First-principles data

trigonal Ti4Si2CN (space group P-3m1)
functional: r2SCAN
formation energy: -1.11 eV/atom

β-TaNO, biaxial ε_∥ = -1%, (001) plane
functional: r2SCAN
energy relative to the unstrained cell: 3.933 meV/atom
mean in-plane stress, positive in tension: -5.983 GPa

SrHfO3 (space group R-3c)
functional: HSE06+BSE
refractive index at 589 nm with excitons: 2.069

trigonal GaIn2YN4 (space group P3m1), using the ScIn2GaN4 cell parameters
functional: HSE06
calculated band gap: 1.89 eV

triclinic SnZnAg2S3Se (space group P1)
functional: r²SCAN+SOC
remark: doubtful: it includes the strain energy of another functional's geometry
formation energy: -0.49 eV/atom

cubic PtCoGe (space group F-43m), using the RhPtGe cell parameters
functional: r2SCAN
lowest optical phonon at the zone centre (negative if imaginary): 151.2 cm⁻¹

orthorhombic CdHg4Se4Te (space group Imm2)
functional: PBEsol
volume: 29.8 Å³/atom

trigonal KPS2 (space group P-3m1)
functional: HSE06+BSE
median energy of the optical transitions: 3.150 eV

rhombohedral ordered Sc0.5In0.5N (space group R3m)
functional: PBEsol
shear modulus (Hill average): 45.80 GPa
Young's modulus (Hill average): 124.0 GPa
elastic constant C11: 229.6 GPa
elastic constant C12: 113.5 GPa
elastic constant C13: 90.32 GPa

HfNbCr4 (space group F-43m), -1.5% biaxial strain in the (110) plane
functional: r2SCAN
remark: without LO-TO splitting
highest zone-center phonon: 400 cm-1

trigonal ordered Ge0.4375Sn0.5625 (space group P3m1)
functional: r2SCAN
density: 5.525 g/cm³
mean distance to the nearest neighbour: 2.617 Å
lattice constant a: 4.360 Å
lattice constant c: 28.78 Å
mean distance from the Sn site to its 4 nearest neighbours: 2.712 Å

monoclinic CuAgSr2O4 (space group C2/m)
functional: MACE-MPA-0 (machine-learned potential)
formation energy: -1.72 eV/atom